Calculated properties

VASP (RPBE) run on Ni3Ga/Ni(111) surface (T = 50 °C) finished: min. ΔE_ex with the 2nd layer = 0.48 eV, energy of CO adsorption = -1.44 eV, C–O stretching frequency of atop CO = 2047 cm^-1, θ(CO) = 0.50 ML
RPBE run on Pt overlayer on Ir/Ru(0001) (−1.5% applied strain, 75 °C, 100 Pa) finished: min. ΔE_ex with the 2nd layer = 0.76 eV, energy barrier for O + H = 0.61 eV, E_a(OH + H) = 0.24 eV
Our DFT code (PBE) run on Os(0001) at +2% strain, 270 °C, 10000 Pa finished: min. ΔE_ex with the 2nd layer = 0.00 eV, energy barrier for O + H = 1.63 eV, E_a(OH + H) = 0.86 eV, log10 of the cleaning time in s = 1.48
VASP (RPBE) run on Ni(111), 150 °C finished: min. ΔE_ex with the 2nd layer = 0.00 eV, energy of CO adsorption = -1.50 eV, C–O stretching frequency of atop CO = 2046 cm^-1, θ(CO) = 0.50 ML